DFT results

According to optB86b-vdW on r2SCAN geometries, dissolved Cr in RuAl (Pm-3m) (rich limits set by the pure elements or spontaneous vacancies, ignoring other compounds) (remark: the same calculation in r2SCAN missed its lab check; this route is in doubt) has an activation energy for Ru-vacancy-mediated diffusion at equilibrium under Ru-rich conditions, referenced to the most stable site of 4.89 eV, an activation energy for Al-vacancy-mediated diffusion at equilibrium under Ru-rich conditions, referenced to the most stable site of 5.80 eV, an activation energy for Ru-vacancy-mediated diffusion at equilibrium under Al-rich conditions, referenced to the most stable site of 2.53 eV and an activation energy for Al-vacancy-mediated diffusion at equilibrium under Al-rich conditions, referenced to the most stable site of 8.47 eV.
According to RPBE on r2SCAN geometries, sodium impurity atoms dissolved in RuTi (Pm$\bar{3}$m, cubic) (rich limits set by the pure elements or spontaneous vacancies, ignoring other compounds) (remark: the same calculation in r2SCAN missed its lab check; this route is in doubt) has an activation energy for Ru-vacancy-mediated diffusion at equilibrium under Ru-rich conditions, referenced to the most stable site of 8.33 eV and an activation energy for Ru-vacancy-mediated diffusion at equilibrium under Ti-rich conditions, referenced to the most stable site of 4.72 eV.
According to optB86b-vdW on r2SCAN geometries, copper impurity atoms dissolved in Al$_{3}$Ru$_{2}$ (I4/mmm, tetragonal) (rich limits set by the pure elements or spontaneous vacancies, ignoring other compounds) (remark: the same calculation in r2SCAN missed its lab check; this route is in doubt) has an activation energy for Ru-vacancy-mediated diffusion at equilibrium under Ru-rich conditions, referenced to the most stable site of 5.84 eV, an activation energy for Al-vacancy-mediated diffusion at equilibrium under Ru-rich conditions, referenced to the most stable site of 2.66 eV, an activation energy for Ru-vacancy-mediated diffusion at equilibrium under Al-rich conditions, referenced to the most stable site of 3.55 eV and an activation energy for Al-vacancy-mediated diffusion at equilibrium under Al-rich conditions, referenced to the most stable site of 5.95 eV.